formula	symmetry	method	magnetic moment per atom [μ_B/atom]
YTc₆Si₂	I4/mmm	r2SCAN+rVV10	0.00